Ti3VSi4 [Pmmm], +2.4% uniaxial strain along [100], other dimensions held by DFT (PBEsol) => mean nearest-neighbor separation 2.584 Å, shortest bond length from Si to its first coordination sphere 2.568 Å, longest Si bond length in the first coordination shell 2.838 Å
GaScN2 [R-3m] by DFT (PBEsol) => ρ 5.749 g cm⁻³, mean nearest-neighbor separation 2.163 Å
zirconium(IV) chloride [P2/c], [001], [010] shear strain component = +2.4% by PBE+D3(BJ) (remark: doubtful) => orientationally averaged effective hole mass (harmonic average) 1.831 m0
InCuPt2 [P4/mmm], uniaxial strain ε = +2% along [100] by DFT (PBE) (remark: doubtful) => avg. Fermi velocity vF 5.662 10⁵ m/s
zabuyelite (lithium carbonate) [C2/c] by DFT (PBE) (remark: doubtful) => orientationally averaged effective hole mass (harmonic average) 5.385 m0
BiAgPCl [Pm], P = 1.5 GPa by LAK => calculated E_gap 0.0 eV
NiCo2Cu [Pmm2], [100], [001] shear strain component = +2.25% by DFT (PBE) => net spin moment 1.0 μ_B/atom
GeSi7 [Cm], P = 0.5 GPa by GFN1-xTB (tight binding) => calculated E_gap 0.4 eV